amorphous InGaZnO₄ quenched at 3 K/ps, In atom (bonded to 5 O; 3.98 Å from the defect) at an O vacancy holding one H (charge -1; as H on metal; the missing O was bonded to 1 Ga and 2 Zn; nearest metals Ga at 1.8 Å, Zn at 2.0 Å, Zn at 2.7 Å, Ga at 3.0 Å and Ga at 3.3 Å) by HSE06 on r2SCAN geometries (remark: such values missed their lab check, which had only other elements; a learned potential made the glass; metals trap two of the electrons, and in HSE06 such forms are almost never as stable as charge +1; includes a lasting rearrangement of the glass) => C_Q (e²qQ/h) of ¹¹⁵In 98 MHz